Q: What does TM give for SnSb<sub>2</sub>Te<sub>4</sub> [R-3m, #166] (at 3 GPa) (remark: doubtful: the gap is so narrow that the bands may be crossed or inverted)?
A: The calculated E<sub>g</sub>^dir is 0.042 eV.

Q: What does BLYP give for PtIrLaSi<sub>2</sub> [P4/nmm, #129] (remark: doubtful: it includes the strain energy of another functional's geometry)?
A: The formation energy is -0.97 eV atom⁻¹.

Task: estimate the DFT (r2SCAN) result for hcp Ta [P63/mmc].
Answer: DOS within ~0.2 eV of E<sub>F</sub> 1.228 states/eV per atom and average v<sub>F</sub> 5.062 10⁵ m/s

Q: What does DFT (PBEsol) give for tetragonal Nb<sub>5</sub>Ge<sub>3</sub> (+0.5% equibiaxial strain in (100))?
A: The average volume per atom is 16.6 Å3/atom.

Task: estimate the DFT (r2SCAN) result for CoAgCs<sub>2</sub>Cl<sub>6</sub> [P-3m1, #164].
Answer: average volume per atom 28.7 Å3/atom

Task: estimate the DFT (r2SCAN) result for Ag<sub>4</sub>C<sub>4</sub>N<sub>4</sub>Te<sub>3</sub>S [Pm, #6] (+1.5% equibiaxial strain in (001)).
Answer: calculated energy band gap 1.92 eV

Task: estimate the DFT (LDA) result for Sn<sub>3</sub>GeS<sub>4</sub>Se<sub>4</sub> [P2/m, #10].
Answer: calculated E<sub>g</sub>^dir 0.580 eV

Task: estimate the DFT (r2SCAN) result for EuPtAl2 [Cmcm].
Answer: net magnetization 1.78 μB per atom

Q: What does RPA@r2SCAN give for Sn<sub>2</sub>Ti<sub>3</sub>Hf [P-3m1, #164] (P-3m1-ordered, unlike-pair fraction 57%)?
A: The energy relative to the P-6m2 ordering is -73.53 meV per atom.

Q: What does BLYP give for Pd3InSn2 [P6/mmm] (P6/mmm order with 30% unlike pairs) (remark: doubtful: it includes the strain energy of another functional's geometry)?
A: The formation energy is -0.26 eV atom⁻¹.

Q: What does MACE-MPA-0 (machine-learned potential) give for BaCe2O4 [Cmcm]?
A: The average volume per atom is 17.5 Å3/atom.

Q: What does DFT (PBEsol) give for Ni<sub>2</sub>Pt [P-3m1, #164]?
A: The crystallographic density D<sub>x</sub> is 14.09 g/cm^3, the mean nearest-neighbour (NN) spacing is 2.486 Å, the a-axis lattice constant is 2.626 Å, the c-axis length is 6.168 Å and the mean Pt-site bond distance (CN = 12) is 2.625 Å.

Q: What does DFT (r2SCAN) give for Tl<sub>2</sub>ScYSe<sub>4</sub> [P2/m, #10] (remark: doubtful)?
A: The CBM effective mass is 0.86 mₑ.

Task: estimate the rev-vdW-DF2 result for MoSeTe [Cm, #8] (-1.5% equibiaxial strain in (100), other strain components zero) (remark: doubtful).
Answer: harmonic average of the effective mass of holes over crystal directions 0.892 mₑ

Task: estimate the hybrid DFT (HSE06) result for V<sub>2</sub>TiSrO<sub>8</sub> [C2/m, #12].
Answer: calculated energy band gap 3.83 eV

Task: estimate the hybrid DFT (HSE06) result for CdSiN2 [I-42d] (+2.4% biaxial strain in the (001) plane, other dimensions held).
Answer: calculated E<sub>g</sub>^dir 3.350 eV, energy relative to the unstrained structure 17.25 meV per atom and average in-plane normal stress (+ tensile, − compressive) 9.484 GPa

Task: estimate the SOGGA result for MnAg3 [P4/mmm] (remark: doubtful: it includes the strain energy of another functional's geometry).
Answer: formation energy 0.22 eV atom⁻¹

Q: What does MACE-MPA-0 (machine-learned potential) give for NiCo<sub>2</sub>Fe<sub>5</sub> [R3m, #160]?
A: The formation energy is 0.02 eV atom⁻¹.

When unstrained Ga2O3 (β, C2/m) is measured, the smallest direct gap is 4.9 eV (ARPES).
Q: What does DFT (PBEsol) give for CaIrO3-type Ga<sub>2</sub>O<sub>3</sub> [Cmcm, #63] (fixed Mn<sub>2</sub>O<sub>3</sub> cell)?
A: The calculated E<sub>g</sub>^dir is 1.544 eV.

Task: estimate the hybrid DFT (HSE06) result for AuCoCaSi<sub>2</sub> [I-4m2, #119] (remark: without LO-TO splitting).
Answer: ω<sub>max</sub>(Γ) 407 cm^-1

In the lab, unstrained ZnO (phase not stated) shows a density of 5.68 g/cm³ (single crystal, hexagonal, class 6mm).
Task: estimate the DFT (r2SCAN) result for ZnO [P3m1] (-1.2% uniaxial strain along [11-20]).
Answer: a-axis lattice constant 3.237 Å, c-axis length 13.18 Å, crystallographic density D<sub>x</sub> 5.706 g/cm^3, mean nearest-neighbour (NN) spacing 1.973 Å, minimum first-shell distance around O 1.972 Å and distance from O to its farthest first-shell neighbor 1.976 Å

Task: estimate the r2SCAN+rVV10 result for MoCdF<sub>6</sub> [R-3, #148] (-0.8% equibiaxial strain in (0001)).
Answer: net magnetization 0.25 μB per atom

Q: What does DFT (PBEsol) give for Ni<sub>3</sub>TiSi<sub>2</sub> [P-6m2, #187] (fixed VNi<sub>3</sub>Si<sub>2</sub> cell)?
A: The DOS within ~0.2 eV of E<sub>F</sub> is 0.742 states/eV per atom, the spin polarization near the Fermi level is 5.76 % and the largest atomic spin magnetic moment is 0.183 μB.

Q: What does DFT (r2SCAN) give for Zr5Au4Co [P4/mmm] (remark: doubtful: it includes the strain energy of another functional's geometry)?
A: The formation energy is -0.48 eV atom⁻¹.

Q: What does RPA@r2SCAN give for Zr<sub>2</sub>WVC<sub>4</sub> [R-3m, #166]?
A: The formation energy is -0.59 eV atom⁻¹.

Task: estimate the MACE-MPA-0 (machine-learned potential) result for Al<sub>3</sub>Ag<sub>4</sub> [I4mm, #107].
Answer: formation energy -0.02 eV atom⁻¹

Task: estimate the DFT (r2SCAN) result for SnGaAgSe<sub>4</sub> [Imma, #74].
Answer: Debye temperature (elastic) 204.9 K

Task: estimate the hybrid DFT (HSE06) result for InCdRbI<sub>4</sub>Br<sub>2</sub> [C2, #5].
Answer: calculated energy band gap 2.97 eV

Task: estimate the DFT (PBEsol) result for TaTiPtAl3 [P-3m1] (P-3m1 order with 62% unlike pairs).
Answer: average volume per atom 15.3 Å3/atom

In experiments on CoSi2 (Fm-3m), the formation enthalpy is -24.6 kcal/mol (298 K).
Task: estimate the DFT (LDA) result for CoSi<sub>2</sub> [C2/m, #12] (remark: doubtful: it includes the strain energy of another functional's geometry).
Answer: formation energy -0.47 eV atom⁻¹

Q: What does DFT (r2SCAN) give for rhombohedral MoLu<sub>6</sub>O<sub>12</sub> [R-3, #148] (ε_[0001] = -1%, uniaxial)?
A: The average strain perpendicular to the loading direction is 0.249 %.

Q: What does HSE12s give for Cu<sub>2</sub>Rh<sub>5</sub> [Immm, #71] (ε_[001] = -1.2%, uniaxial)?
A: The calculated energy band gap is 0.00 eV.